YCuSnTe₃ (space group Cmcm) / r2SCAN+rVV10 / shortest Cu–Te distance: 2.63 Å / shortest Y–Te distance: 3.04 Å / shortest Sn–Te distance: 3.19 Å
K₂MnCl₆ (space group Fm3̄m) / r2SCAN+U / mean-field ordering temperature: 7.5 K / Curie–Weiss temperature: -22 K / spin wave (SW) bandwidth W_SW: 2.6 meV / maximum spin-wave velocity: 1.9 km/s; vs measured: Curie-Weiss temperature = -30 K (K2PtCl6 type, powder, fit 63 to 295 K, magnetic susceptibility)
Nb₂Co₂Ga (space group Immm) / r²SCAN / density of electronic states at ε_F: 0.87 per eV per atom
Sc₂PdSi₃ (space group Fmmm) / r²SCAN / minimum Si–Si interatomic distance: 2.29 Å / shortest Pd–Si distance: 2.31 Å / shortest Sc–Si distance: 2.93 Å / shortest Sc–Pd distance: 2.97 Å
Y₂Pt₂Al (space group Immm) / r²SCAN / per-atom electron population of the occupied Y(4d) states: 2.0 / E_F-referenced center of mass of the occupied Y 4d partial DOS: -2.72 eV / per-atom electron population of the occupied Pt(5d) states: 9.0 / E_F-referenced center of mass of the occupied Pt 5d partial DOS: -3.93 eV / per-atom electron population of the occupied Al(3p) states: 2.4 / E_F-referenced center of mass of the occupied Al 3p partial DOS: -2.94 eV
Zr₅CdPb₃ (space group P6₃/mcm) / r²SCAN / bandgap calculated with spin–orbit coupling (SOC): 0.00 eV
Zn₂Ta₂O₇ (space group C2/c) / r²SCAN / E_hull: 77 meV per atom / cohesive energy E_c: 6.03 eV/atom / calculated density: 6.76 g/cm^3 / formation energy E_f calculated with spin–orbit coupling (SOC): -2.504 eV/atom
NaGaCl₃ (space group P2₁/c) / HSE / theoretical minimum direct band gap: 5.24 eV / bandgap calculated with spin–orbit coupling (SOC): 5.24 eV
C₁₃H₈Cl₂N₆O₂ (space group P1̄) / r2SCAN+rVV10 / per-atom electron population of the occupied C(2p) states: 2.6 / mean energy of the filled carbon 2p states measured from the valence band edge: -5.21 eV / per-atom electron population of the occupied H(1s) states: 0.6 / mean energy of the filled hydrogen 1s states measured from the valence band edge: -6.31 eV / per-atom electron population of the occupied O(2p) states: 4.4 / mean energy of the filled oxygen 2p states measured from the valence band edge: -3.93 eV
double perovskite NaLa₂RuO₆ / r²SCAN / EFG tensor eigenvalue V_zz for Na: -0.43 ×10²¹ V/m² / asymmetry parameter of the electric field gradient at Na: 0.98 / size of the Na NMR quadrupolar coupling C_Q: 1.08 MHz / highest nuclear quadrupole resonance frequency of sodium: 0.622 MHz / EFG tensor eigenvalue V_zz for La: -11.4 ×10²¹ V/m² / asymmetry parameter of the electric field gradient at La: 0.31
Ba₂ScMoO₆ (space group I4/mmm) / r2SCAN+U / bulk/shear modulus ratio: 1.81 / longitudinal sound velocity v_L: 6.69 km/s / transverse sound velocity: 3.77 km/s / average elastic wave velocity v_m: 4.20 km/s / Debye temperature: 521 K / minimal lattice thermal conductivity (k_min): 1.4 W/mK
Ca₃RhIn₃Sn₂ (space group P6̄2m) / r²SCAN / per-atom electron population of the occupied Rh(4d) states: 8.6 / E_F-referenced center of mass of the occupied Rh 4d partial DOS: -1.70 eV / per-atom electron population of the occupied In(5s) states: 1.2 / E_F-referenced center of mass of the occupied In 5s partial DOS: -5.62 eV / per-atom electron population of the occupied In(5p) states: 2.3 / E_F-referenced center of mass of the occupied In 5p partial DOS: -2.73 eV